a-In–Ga–Zn–O with cation ratio In:Ga:Zn = 3:1:1, O atom (bonded to 3 In and 1 Ga; to 3 In, 1 Ga and 1 Zn without the defect; 4.00 Å from the defect) at an O vacancy (charge 0; the missing O was bonded to 4 In; nearest metals In at 1.9 Å, In at 2.3 Å, In at 2.6 Å, In at 2.6 Å and In at 2.8 Å) by r²SCAN (remark: such values missed their lab check; a learned potential made the glass; it may ionize in a larger cell) => ¹⁷O C_Q 1.99 MHz, asymmetry parameter of the nuclear quadrupole interaction 0.38
amorphous Ga2O3, O atom (bonded to 3 Ga at 1.89 to 1.97 Å), defect-free, quenched sample 6 by LAK on r²SCAN geometries (remark: such values missed their lab check; a learned potential made the glass) => ¹⁷O C_Q 4.31 MHz
amorphous indium-gallium oxide (2:1 In:Ga), O atom (neighbours Ga at 1.80 Å (which has 4 O), Ga at 1.85 Å (4 O), In at 2.24 Å (6 O); 1.92 Å from the defect) at an O vacancy (charge +2; the missing O was bonded to 3 Ga; nearest metals Ga at 2.2 Å, Ga at 2.5 Å, Ga at 2.6 Å, Ga at 2.8 Å and Ga at 3.1 Å) by r²SCAN (remark: such values missed their lab check; a learned potential made the glass; the structure isn't a minimum in HSE06) => ¹⁷O C_Q -6.20 MHz, asymmetry parameter of the nuclear quadrupole interaction 0.86
a-In–Ga–Zn–O with cation ratio In:Ga:Zn = 2:1:3, O atom (bonded to 2 In and 2 Zn; 3.13 Å from the defect) at an O vacancy (charge +2; the missing O was bonded to 2 In and 2 Zn; nearest metals Zn at 1.8 Å, In at 2.6 Å, Zn at 2.6 Å, In at 2.7 Å and In at 3.4 Å) by HSE06 on r²SCAN geometries (remark: such values missed their lab check; a learned potential made the glass; includes a lasting rearrangement of the glass) => ¹⁷O C_Q -1.70 MHz
amorphous indium-zinc oxide (1:1 In:Zn), O atom (bonded to 4 In; 2.85 Å from the defect) at an O vacancy (charge 0; the missing O was bonded to 3 In and 1 Zn; nearest metals Zn at 1.6 Å, In at 2.0 Å, In at 2.0 Å, In at 2.9 Å and In at 3.1 Å) by LAK on r²SCAN geometries (remark: such values missed their lab check; a learned potential made the glass) => ¹⁷O C_Q 1.57 MHz
a-In₂O₃, O atom (bonded to 3 In; to 4 In without the defect; 3.40 Å from the defect) at an O vacancy (charge 0; the missing O was bonded to 3 In; nearest metals In at 1.8 Å, In at 2.0 Å, In at 2.6 Å, In at 3.5 Å and In at 3.8 Å) by r²SCAN (remark: such values missed their lab check; a learned potential made the glass; the structure isn't a minimum in HSE06) => ¹⁷O C_Q 3.50 MHz, asymmetry parameter of the nuclear quadrupole interaction 0.75
amorphous indium-zinc oxide (1:3 In:Zn), O atom (bonded to 1 In and 3 Zn at 1.89 to 2.11 Å), defect-free, quenched sample 6 by LAK on r²SCAN geometries (remark: such values missed their lab check; a learned potential made the glass; the sign means little, as η is near 1) => ¹⁷O C_Q -2.01 MHz
amorphous In-Zn oxide (In:Zn = 1:2), O atom (bonded to 2 In and 2 Zn; 2.84 Å from the defect) at an O vacancy with one H 2.4 Å away (charge -1; as H on metal; the missing O was bonded to 2 In and 2 Zn; the metals nearest to the vacant site are In at 1.8 Å, Zn at 2.2 Å, In at 2.4 Å, Zn at 2.4 Å and Zn at 3.5 Å) by r²SCAN (remark: such values missed their lab check; a learned potential made the glass; it may ionize in a larger cell; metals trap two of the electrons, and in HSE06 such forms are almost never as stable as charge +1) => ¹⁷O C_Q -2.31 MHz, asymmetry parameter of the nuclear quadrupole interaction 0.44